Calculated properties

| crystal | space group | functional | spin-fluctuation repulsion μs |
|---|---|---|---|
| orthorhombic Sc3Co2Ge3 | Cmcm, #63 | DFT (LDA) | 0.69 |